1. RbScTe$_{2}$ (space group R$\bar{3}$m, no. 166): r²SCAN+rVV10 shear elastic modulus 20 GPa, Young modulus 51 GPa
2. (010) Na$_{11}$AgBiNb$_{3}$O$_{16}$ surface (space group Cm, no. 8): r2SCAN meta-GGA γ$_{surf}$ 0.93 J m-2
3. Li$_{6}$YSb$_{3}$ (space group R$\bar{3}$m, no. 166): r2SCAN meta-GGA B$_{0}$ 42 GPa
4. HfNbC2 (space group R-3m): r2SCAN meta-GGA E$_{form}$ -0.89 eV atom⁻¹
5. WSeS (space group Pnma): r2SCAN meta-GGA V/N 20.6 Å3/atom
6. (010) Sr$_{2}$Fe$_{4}$GeAs$_{3}$ surface (space group Pmn2$_{1}$, no. 31): r2SCAN meta-GGA γ$_{surf}$ 0.67 J m-2
7. Sc$_{5}$Te$_{4}$Se$_{4}$ (space group P2/c, no. 13): r²SCAN+rVV10 density 4.93 g/cm³, cohesive energy per atom 4.78 eV atom⁻¹, electronic DOS g(E$_{F}$) 0.317 per eV per atom
8. Ca10As2S7 (space group P21/c), (10-1) surface: r2SCAN meta-GGA ionization potential 3.77 eV
9. (10$\bar{1}$0) Al$_{4}$SiC$_{4}$ surface (space group P6$_{3}$mc, no. 186): r2SCAN meta-GGA γ$_{surf}$ 1.64 J m-2
10. Na$_{2}$Mo$_{2}$O$_{7}$ (space group Cmce, no. 64): r2SCAN meta-GGA density 3.71 g/cm³, energy above the convex hull of competing phases -18 meV per atom, cohesive energy per atom 5.23 eV atom⁻¹ [experiment: density 3.53 g/cm³ (orthorhombic)]
11. Ca$_{2}$LaN$_{2}$ (space group P$\bar{3}$m1, no. 164): r²SCAN+rVV10 E$_{form}$ -1.17 eV atom⁻¹
12. (103) Mg$_{2}$In$_{12}$Sn$_{10}$PTe$_{23}$ surface (space group Imm2, no. 44): r2SCAN meta-GGA (remark: on the MgIn9Sn2PTe11 side of (103), O next to Mg, H to P) H$_{2}$O dissociation barrier relative to the adsorbed molecule at the r2SCAN level 0.52 eV, H$_{2}$O dissociation TS energy (r2SCAN) -0.28 eV
13. B$_{2}$S$_{2}$O$_{9}$ (space group C2, no. 5): r²SCAN+rVV10 density 2.81 g/cm³, energy above the convex hull of competing phases -56 meV per atom, cohesive energy per atom 5.20 eV atom⁻¹
14. K2CdH4 (space group Pnma): HSEsol calculated E$_{g}$^dir 4.82 eV, calculated fundamental gap including spin–orbit effects 4.77 eV, density 2.61 g/cm³, energy above the convex hull of competing phases -17 meV per atom
15. InGa3Se5 (space group P1): r2SCAN meta-GGA density 4.79 g/cm³, energy above the convex hull of competing phases 32 meV per atom, cohesive energy per atom 3.29 eV atom⁻¹
16. Ta$_{4}$MnSi$_{3}$ (space group I4/mcm, no. 140): r2SCAN meta-GGA net magnetic moment μ 0.00 μB/atom
17. MgAl$_{2}$Se$_{4}$ (space group I$\bar{4}$, no. 82): r²SCAN+rVV10 E$_{form}$ -1.15 eV atom⁻¹
18. La$_{3}$CrRu$_{9}$Rh$_{2}$As$_{36}$ (space group P$\bar{3}$, no. 147): r2SCAN meta-GGA B$_{0}$ 132 GPa
19. (010) Mn$_{3}$CoAs$_{3}$ surface (space group Pnma, no. 62): r2SCAN meta-GGA γ$_{surf}$ 0.90 J m-2
20. tetragonal BiOI (space group P4/nmm): r²SCAN+D4 barrier height for layer gliding 3.93 meV/Å^2
21. Mo$_{5}$ReAsTe$_{7}$ (space group P1, no. 1): r2SCAN meta-GGA V/N 25.9 Å3/atom
22. (3$\bar{1}$0) CsBaSr$_{2}$Mg$_{7}$Al$_{9}$N$_{16}$ surface (space group P1, no. 1): r2SCAN meta-GGA γ$_{surf}$ 1.19 J m-2
23. Rb4NaSnWO3F9 (space group R3m), (0001) surface: r2SCAN meta-GGA (remark: may be polar) γ$_{surf}$ 0.42 J m-2
24. CaEr4Sb4Te (space group I4/mmm): r2SCAN meta-GGA density 7.45 g/cm³, energy above the convex hull of competing phases 27 meV per atom, electronic DOS g(E$_{F}$) 0.08 per eV per atom
25. V5Te6 (space group C2/m): r²SCAN+rVV10 density 6.40 g/cm³, energy above the convex hull of competing phases 41 meV per atom, cohesive energy per atom 4.18 eV atom⁻¹
26. Zn$_{3}$AlAsS$_{3}$ (space group Pmn2$_{1}$, no. 31): r2SCAN meta-GGA density 4.01 g/cm³, energy above the convex hull of competing phases 23 meV per atom, cohesive energy per atom 3.34 eV atom⁻¹
27. Ru3Si (space group P4/mmm): r2SCAN meta-GGA calculated band-gap energy 0.00 eV
28. CaUZr$_{22}$O$_{24}$N$_{16}$ (space group Pmm2, no. 25): r²SCANh net magnetic moment μ 0.00 μB/atom
29. Ta6Au5C4 (space group P3m1): r2SCAN meta-GGA shear elastic modulus 95 GPa, Young modulus 249 GPa
30. Mn$_{2}$Co$_{5}$Ir$_{13}$ (space group P4/mmm, no. 123): r2SCAN meta-GGA V/N 13.3 Å3/atom
31. CaAgAsS$_{3}$ (space group P2$_{1}$3, no. 198): r2SCAN meta-GGA density 3.43 g/cm³, energy above the convex hull of competing phases 8 meV per atom, cohesive energy per atom 3.71 eV atom⁻¹
32. PbBi$_{6}$O$_{4}$(PO$_{4}$)$_{4}$ (space group P$\bar{1}$, no. 2): HSE06 hybrid DFT ε(0) 48.8